DFT results

r2SCAN meta-GGA predicts that delta1-MoN (+0.8% biaxial strain in the (0001) plane) has an ε_⊥ (normal to the (0001) plane) of -0.502 %. r2SCAN meta-GGA gives Nb3AlC2 in P63/mmc (-1% biaxial strain in the (0001) plane) an ε_⊥ (normal to the (0001) plane) of 0.766 %. rev-vdW-DF2 gives HfPtSe4 in P-3m1 (-2.25% biaxial strain in the (0001) plane) an ε_⊥ (normal to the (0001) plane) of 2.147 %. r2SCAN meta-GGA predicts that Hf3Ti2Ga3 in P63/mcm (+2.4% biaxial strain in the (0001) plane) has an ε_⊥ (normal to the (0001) plane) of -1.183 %. DFT (PBEsol) predicts that ScBi2FeO6 in R3 (-1% biaxial strain in the (0001) plane) (remark: not the ground state) has an ε_⊥ (normal to the (0001) plane) of 0.889 %. rev-vdW-DF2 predicts that h-BN in P63/mmc (-0.75% biaxial strain in the (0001) plane) has an ε_⊥ (normal to the (0001) plane) of -0.113 %. DFT (PBEsol) predicts that Ni3Fe in R-3m (+3% biaxial strain in the (0001) plane) has an ε_⊥ (normal to the (0001) plane) of -1.629 %. DFT (PBEsol) predicts that ScInN2 in R-3m (-1% biaxial strain in the (0001) plane) has an ε_⊥ (normal to the (0001) plane) of 0.535 %.